Simulation summary

CoMnPtRu (P4mm)
functional: PBE
remark: not the ground state
volumetric mass density: 12.70 g/cm^3
average nearest-neighbor distance ⟨d_NN⟩: 2.576 Å
unit-cell parameter a: 2.720 Å
lattice parameter c: 7.251 Å
average distance from the Ru site to its 13 nearest neighbors: 2.721 Å